formula, system, theory, "d_min(O_ads···Co_surf), nonbonded [Å]", maximum adsorption-induced O–H bond length change [Å]
"H2O adsorbed on Co(0001), with a full layer of H in fcc hollows", "coverage 1.19 per nm², intact", r2SCAN+rVV10, 3.33, 0.002